{"formula": "diamond cubic Si", "sg": "Fd-3m", "case": "B on Si's site next to interstitial Fe, charge +1, spin 2, about Cs symmetry, nucleus: Si with 1 B at 2.17 Å, 3 Si at 2.37 to 2.47 Å and 1 Fe at 2.54 Å, 2.54 Å from the atom with the most spin, mean of 2 alike", "xc": "r2SCAN on HSE06 geometries", "remark": "the isotropic part lacks core polarization", "A_iso(²⁹Si) [MHz]": -4.09, "²⁹Si anisotropic hyperfine parameter b (with A∥ = a + 2b) [MHz]": -2.07}